Calculated properties

alpha-Al2O3 (space group R-3c), C at the Al position neighboring La at the Al position, charge 0, spin 1/2, about C1 symmetry, nucleus: O with 1 C at 1.42 Å and 3 Al at 1.90 to 2.11 Å, 1.42 Å from the atom with the most spin | HSE06 | smallest-magnitude principal value of the ¹⁷O hyperfine tensor -25.2 MHz | ¹⁷O HFC principal value Aii (second largest in magnitude) -27.0 MHz | principal component of A(¹⁷O) with the largest absolute value -58.3 MHz | core correction A1c to the ¹⁷O Fermi-contact hyperfine coupling 6.14 MHz
monoclinic HfO2 (space group P21/c), C at the O position neighboring Sc at the Hf position, charge +1, spin 1, on the O site with 3 Hf at a mean 2.08 Å, about C1 symmetry, nucleus: O with 3 Hf at 2.05 to 2.12 Å, 2.74 Å from the atom with the most spin | HSE06 (remark: the ground state is unsure) | smallest-magnitude principal value of the ¹⁷O hyperfine tensor -3.86 MHz | ¹⁷O HFC principal value Aii (second largest in magnitude) -4.01 MHz | principal component of A(¹⁷O) with the largest absolute value -15.6 MHz | core correction A1c to the ¹⁷O Fermi-contact hyperfine coupling 3.06 MHz